DFT results

(112)-oriented tetragonal TiW4SiB2 surface (I4/mcm)
functional: DFT-r2SCAN
γ_surf: 3.2 J/m²

monoclinic Mn3FeB16 (P2/m)
functional: DFT-r2SCAN
formation energy from the elements: -0.2 eV/atom

orthorhombic MnCoIr2 (Pmma)
functional: DFT-r2SCAN
cell volume per atom: 13 Å³/atom

SnGeC (P-1)
functional: DFT-r2SCAN
cell volume per atom: 22 Å³/atom

Mn2Hf3MoN3 (P4/mmm)
functional: PBEsol+DMFT at 600 K
DMFT magnetic-ion character of the band-edge states (lesser of the two edge values, 0 if there is no gap or a broad band defines it): 0.00 %

Si2Se3 (C2/m)
functional: r²SCAN+rVV10
net magnetization: 0.0 Bohr magnetons per atom

trigonal Mn3MoN4 (P3m1)
functional: DFT-r2SCAN
cell volume per atom: 10 Å³/atom

monoclinic Ni3Sn4 (C2/m)
functional: DFT-r2SCAN
ρ: 8.71 g cm⁻³
E_hull (compound itself excluded from the hull): 7 meV/atom
E_coh: 4.03 eV/atom
total density of states (TDOS) at E_F: 0.39 per eV per atom
expt.: density = 8.65 g/cm³ (298 K)

cubic CsAg (Pm-3m)
functional: DFT-r2SCAN
ρ: 4.58 g cm⁻³
E_hull (compound itself excluded from the hull): 106 meV/atom
E_coh: 1.67 eV/atom
total density of states (TDOS) at E_F: 0.03 per eV per atom

Cd4AsPI2 (I-42m)
functional: diffusion Monte Carlo on cohesion (with LDA's fixed nodes, against r²SCAN+rVV10)
DMC correction to the cohesive energy: -0.15 eV/atom

orthorhombic Pb2HfO4 (Pbam)
functional: r²SCAN+rVV10
G-modulus: 18 GPa
elastic modulus: 48 GPa

ScCrF6 (Fm-3m)
functional: r²SCAN+U
G-modulus: 51 GPa
elastic modulus: 132 GPa

NaAuHfO3 (P-1)
functional: DFT-r2SCAN
calculated bandgap: 2.7 eV

YFeRu (Imma), (011) surface
functional: DFT-r2SCAN
γ_surf: 1.8 J/m²

orthorhombic Cs2PtHg (Cmcm)
functional: DFT-r2SCAN
cell volume per atom: 37 Å³/atom

Mg3TiPd4SbTe3 (P-43m), double counting: fixed, bands: pbesol, kelvin: 600
functional: PBEsol+DMFT at 600 K with a fixed double counting
DMFT magnetic-ion character of the band-edge states (lesser of the two edge values, 0 if there is no gap or a broad band defines it): 0.00 %